Calculated properties

[PBE0-D3(BJ) on r2SCAN+rVV10 geometries] glassy SiO2, one Cl2 molecule, at the bottleneck of one simulation cell, within a ring of 9 Si and 9 O, centered 2.13 Å from the nearest atom of the unperturbed glass, shortest contact Cl···O 2.70 Å (remark: not checked against measurements; a learned potential made the glass): permeation activation energy EP (maximum along the most favorable pathway through the glass, measured from the free gas) = 1.41 eV, Ea for diffusion (highest transition state on the easiest route through the glass vs. the most stable site) = 2.00 eV
[rev-vdW-DF2 on r2SCAN+rVV10 geometries] amorphous SiO2 containing one OH for every six silicon atoms (simulated as Si36O75H6), one He atom, at the migration bottleneck of one model cell, inside a ring containing 11 Si and 11 O, centre 1.54 Å from the nearest atom of the guest-free glass, minimum guest–host distance 1.78 Å (He–H) (remark: not checked against measurements; the glass is a bond-switching model): permeation activation energy EP (maximum along the most favorable pathway through the glass, measured from the free gas) = 0.27 eV, Ea for diffusion (highest transition state on the easiest route through the glass vs. the most stable site) = 0.32 eV
[rev-vdW-DF2 on r2SCAN+rVV10 geometries] carbon-doped oxide (SiCOH) with one CH3 per Si (amorphous Si22C22O33H66 model), one N2 molecule, single-cell bottleneck, center-to-nearest-atom distance 1.55 Å in the pristine glass, closest approach 2.46 Å between N and H (remark: not checked against measurements; the glass is a bond-switching model; what the saddle joins is unconfirmed; the top is approximate, as no saddle converged): permeation activation energy EP (maximum along the most favorable pathway through the glass, measured from the free gas) = 0.27 eV, Ea for diffusion (highest transition state on the easiest route through the glass vs. the most stable site) = 0.41 eV
[r2SCAN on r2SCAN+rVV10 geometries] a-SiOCN (11 at.% H, Si40O40N18C10H14 supercell), one NO molecule, at one cell's bottleneck, in a ring of 10 Si, 2 C, 2 N and 6 O atoms, centred 2.16 Å from the nearest atom of the undisturbed glass, closest contact N to O 2.30 Å (remark: not checked against measurements; the glass is a bond-switching model; the search can miss sites where the gas takes an electron or reacts): permeation activation energy EP (maximum along the most favorable pathway through the glass, measured from the free gas) = 0.66 eV, Ea for diffusion (highest transition state on the easiest route through the glass vs. the most stable site) = 0.81 eV
[r2SCAN on r2SCAN+rVV10 geometries] glassy HfAl2O5, one He atom, at one supercell's bottleneck, ringed by 2 Al, 3 Hf and 5 O atoms and centred 1.63 Å from the nearest atom of the empty host, with a closest He–O contact of 1.99 Å (remark: not checked against measurements; a learned potential made the glass): permeation activation energy EP (maximum along the most favorable pathway through the glass, measured from the free gas) = 1.67 eV, Ea for diffusion (highest transition state on the easiest route through the glass vs. the most stable site) = 1.32 eV
[PBE0-D3(BJ) on r2SCAN+rVV10 geometries] porous organosilica glass (SiCOH) with Me/Si = 2/3 (simulation cell: Si27C18O45H54), one Xe atom, single-cell bottleneck, center-to-nearest-atom distance 2.52 Å in the pristine glass, closest approach 3.04 Å between Xe and H (remark: not checked against measurements; the glass is a bond-switching model; the top is approximate, as no saddle converged): permeation activation energy EP (maximum along the most favorable pathway through the glass, measured from the free gas) = -0.18 eV, Ea for diffusion (highest transition state on the easiest route through the glass vs. the most stable site) = 0.10 eV
[rev-vdW-DF2 on r2SCAN+rVV10 geometries] a-SiN:H ([H] = 20 at.%, cell composition Si44N62H26), one NH3 molecule, passing through one cell's bottleneck ring (9 Si, 9 N), centered 1.7 Å from the nearest glass atom before insertion, nearest contact N···H = 1.66 Å (remark: not checked against measurements; the glass is a bond-switching model; for the intact gas, which may also react with the glass): permeation activation energy EP (maximum along the most favorable pathway through the glass, measured from the free gas) = 1.15 eV, Ea for diffusion (highest transition state on the easiest route through the glass vs. the most stable site) = 1.88 eV
[r2SCAN+rVV10] glassy HfSiO4, one H2 molecule, at one supercell's bottleneck, ringed by 4 Hf, 2 Si and 6 O atoms and centred 2 Å from the nearest atom of the empty host, with a closest H–O contact of 2.10 Å (remark: not checked against measurements; a learned potential made the glass): permeation activation energy EP (maximum along the most favorable pathway through the glass, measured from the free gas) = 0.41 eV, Ea for diffusion (highest transition state on the easiest route through the glass vs. the most stable site) = 0.62 eV, ZPE correction to the permeation barrier = 0.12 eV